We ran DFT-r2SCAN on a F interstitial (F_i) in iridium oxide (IrO2) (P4_2/mnm) (lowest-energy site, F coordinated by 2 Ir and 6 O, F from HF with H2 as by-product) (remark: not checked against measurements) and found that its solution energy without ZPE correction is 4.71 eV and its ZPE-corrected solution energy is 4.67 eV.